Calculated properties

1. K3PS3 (P213, No. 198): HSE06 calculated band gap 3.6 eV
2. Cs2Ag2PaTe4 (C2/m): r²SCAN+rVV10 calculated band gap 0.8 eV
3. O2RhTl (P21/m, No. 11): HSE06 calculated band gap 1.0 eV
4. Cu2MgSi2Th (P-3m1, No. 164): HSE06 calculated band gap 0.0 eV
5. Sb5O7I (P21/c): r²SCAN+rVV10 calculated band gap 3.0 eV; vs expt.: optical gap = 3.3 eV (2MC, single crystal, 298 K, optical absorption edge)
6. yttrium chromate(V) (I4122, No. 98): HSE06 calculated band gap 2.0 eV
7. Ir3La6Ni (P21/m, No. 11): r2SCAN calculated band gap 0.0 eV
8. DyRb3Sc2Te6 (C2/m, No. 12): HSE06 (remark: 4f levels left out) calculated band gap 1.7 eV
9. Fe3TiSn2(PO4)6 (R3): r²SCAN+U calculated band gap 0.6 eV
10. Br8KPuSr2 (P2/m, No. 10): HSE06 calculated band gap 3.5 eV
11. Au5Cu4In (P4/mmm, No. 123): HSE06 calculated band gap 0.0 eV
12. Cs3Cu3S8Ta2 (C2, No. 5): r²SCAN+rVV10 calculated band gap 2.3 eV